According to r2SCAN, Nb$_{2}$Mo$_{3}$N$_{5}$ (No. 187) has a density of states within about 0.2 eV of the Fermi energy of 0.397 states/eV per atom.